First-principles data

formula	system	theory	remark	isotropic ⁶⁷Zn hyperfine coupling a [MHz]	axial ⁶⁷Zn hyperfine coupling b (A∥ = a + 2b) [MHz]
wurtzite zinc oxide	nitrogen–vacancy defect pair (N_{O}–Va_{Zn}), charge 0, spin 1/2, about C1 symmetry, nucleus: Zn with 3 O at 1.96 to 2.02 Å and 1 N at 1.99 Å, 1.99 Å from the atom with the most spin	PBEsol on HSE06 geometries	this charge is never the stable one; the isotropic part lacks core polarization	-7.64	2.27